orthorhombic ordered Sn₀.₃Ge₀.₇ (Imm2, No. 44)
functional: rev-vdW-DF2
density of states within about 0.4 eV of the Fermi level: 0.107 states/eV per atom

tetragonal Zr₅Ti₂N₇ (I4/mmm, No. 139)
functional: GGA-PBEsol
density of states within about 0.4 eV of the Fermi level: 0.379 states/eV per atom
shear modulus (Hill average): 169.3 GPa
Young's modulus (Hill average): 420.2 GPa
elastic constant C11: 488.8 GPa
elastic constant C12: 214.2 GPa
elastic constant C13: 111.8 GPa

trigonal Ag₂Cu₅Al₅ (P3m1, No. 156)
functional: LDA
density of states within about 0.4 eV of the Fermi level: 0.326 states/eV per atom

RhPt2 (I41/amd)
functional: r2SCAN+SOC
density of states within about 0.4 eV of the Fermi level: 1.472 states/eV per atom

cubic Nb₃Ru (Fm-3m, No. 225), Cᵢ (q = 0) center, 32-atom cell
functional: HSE
density of states within about 0.4 eV of the Fermi level: 0.483 states/eV per atom

SrFeCr2O8 (P-3m1), neutral O vacancy (1-fold site), 36-atom cell
functional: HSE
density of states within about 0.4 eV of the Fermi level: 0.121 states/eV per atom
spin polarisation near the Fermi level: -71.88 %
net spin moment of the cell: 16 μB
largest spin moment on one atom: 4.078 μB

orthorhombic ordered InP₀.₈₇₅As₀.₁₂₅ (Pmmm, No. 47), Sn_{In} center (site 1 of 4), 1 in 16
functional: HSE
density of states within about 0.4 eV of the Fermi level: 0.366 states/eV per atom

CdI2-type palladium ditelluride, Cu_{Pd} center, 1 in 9
functional: GGA-PBEsol
density of states within about 0.4 eV of the Fermi level: 0.466 states/eV per atom

Ta5W2CN6 (P3m1), Nb substituting for Ta (site 3 of 5), 6.67% Nb
functional: r²SCAN
density of states within about 0.4 eV of the Fermi level: 0.291 states/eV per atom

La4PSeS2 (I-4m2)
functional: r²SCAN
density of states within about 0.4 eV of the Fermi level: 0.482 states/eV per atom
shear modulus (Hill average): 43.87 GPa
Young's modulus (Hill average): 111.1 GPa
energy of mixing from La4PSe3 and La4PS3 in the I4/mmm structure: 8.014 meV/atom
Poisson's ratio (Hill average): 0.266
longitudinal speed of sound in a polycrystal: 4.940 km/s

tetragonal YPd₂Zn₄ (P4₂/mnm, No. 136)
functional: HSE
density of states within about 0.4 eV of the Fermi level: 0.305 states/eV per atom

triclinic Ru₂Al₁₁Pb (P1, No. 1), middle pair
functional: GGA-PBEsol
remark: doubtful: the average over energy may be far from the value at the Fermi level itself, and can even change the other way
density of states within about 0.4 eV of the Fermi level: 0.303 states/eV per atom

Pt2Si (P31m), Sn substituting for Pt (11-fold site), 1 in 18
functional: HSE
density of states within about 0.4 eV of the Fermi level: 0.192 states/eV per atom

Hf2RuSi2 (C2/m), Mn substituting for Ru, 1 in 6
functional: AM05
density of states within about 0.4 eV of the Fermi level: 0.506 states/eV per atom

WMoRuNi (Pmmm), neutral Ni-on-W antisite, 32-atom cell
functional: N12
density of states within about 0.4 eV of the Fermi level: 0.759 states/eV per atom

monoclinic Nb₂Mo₂C₃ (C2/m, No. 12)
functional: GGA-PBEsol
density of states within about 0.4 eV of the Fermi level: 0.414 states/eV per atom

CrMoPt6 (P-6m2)
functional: optB88-vdW
density of states within about 0.4 eV of the Fermi level: 1.127 states/eV per atom
spin polarisation near the Fermi level: 30.21 %
largest spin moment on one atom: 2.840 μB

trigonal SrAlSi₂ (P-3m1, No. 164), Hᵢ (q = 0) center, 32-atom cell
functional: HSE
density of states within about 0.4 eV of the Fermi level: 0.133 states/eV per atom

monoclinic La₃Pt₄Ge₂ (C2/m, No. 12), Geᵢ (q = 0) center, 27-atom cell
functional: HSE
density of states within about 0.4 eV of the Fermi level: 0.420 states/eV per atom

rhombohedral Ni₂GaGeO₆ (R3, No. 146), V_{Ga} (q = 0) center, 40-atom cell
functional: r²SCAN
density of states within about 0.4 eV of the Fermi level: 0.135 states/eV per atom
spin polarisation near the Fermi level: 80.23 %
net spin moment of the cell: 9 μB
largest spin moment on one atom: 1.478 μB

orthorhombic MoRu₆Al₅ (Immm, No. 71)
functional: vdW-DF2
density of states within about 0.4 eV of the Fermi level: 0.528 states/eV per atom

Sn5Se6 (C2/m), In substituting for Sn (site 3 of 3), 20% In
functional: HSE
density of states within about 0.4 eV of the Fermi level: 0.290 states/eV per atom

cubic Y₆In₂NO (Fm-3m, No. 225), S_{N} center, 25% S
functional: r²SCAN
density of states within about 0.4 eV of the Fermi level: 0.493 states/eV per atom

trigonal Co₂PtCu₄Al₃ (P3m1, No. 156), Cu_{Co} (q = 0) center (11-fold site), 30-atom cell
functional: TM
density of states within about 0.4 eV of the Fermi level: 0.568 states/eV per atom
spin polarisation near the Fermi level: -30.81 %
net spin moment of the cell: 6.886 μB
largest spin moment on one atom: 1.539 μB

monoclinic MnIn₂S₂Se₂ (Cm, No. 8), Bi_{Mn} center, 1 in 4
functional: r²SCAN
density of states within about 0.4 eV of the Fermi level: 0.196 states/eV per atom
spin polarisation near the Fermi level: -5.29 %
net spin moment of the cell: 4.921 μB
largest spin moment on one atom: 4.244 μB

orthorhombic Ta₃VIr₂Co₄ (Amm2, No. 38)
functional: SCAN+rVV10
density of states within about 0.4 eV of the Fermi level: 0.817 states/eV per atom

Th3P4-type La₃Te₄, Arᵢ (q = 0) center, 28-atom cell
functional: GGA-PBEsol
density of states within about 0.4 eV of the Fermi level: 0.665 states/eV per atom

SrNi2Ga2 (Cmme), Co substituting for Ni (5-fold site), 1 in 12
functional: vdW-DF3-opt2
density of states within about 0.4 eV of the Fermi level: 0.630 states/eV per atom

hexagonal Co₃Zn (P-6m2, No. 187), Ni_{Co} center (next to 12 Co), 16.7% Ni
functional: r²SCAN
density of states within about 0.4 eV of the Fermi level: 0.739 states/eV per atom
spin polarisation near the Fermi level: -61.64 %
net spin moment of the cell: 9.466 μB
largest spin moment on one atom: 1.938 μB

hexagonal Hf₄InC₂As (P-6m2, No. 187)
functional: GGA-PBEsol
density of states within about 0.4 eV of the Fermi level: 0.392 states/eV per atom

cubic Zr₂CuTe₄ (Fd-3m, No. 227)
functional: r²SCAN
density of states within about 0.4 eV of the Fermi level: 0.466 states/eV per atom

HfZr6In (P-6m2), Ta substituting for Zr (site 1 of 2), 5.56% Ta
functional: HSE
density of states within about 0.4 eV of the Fermi level: 0.632 states/eV per atom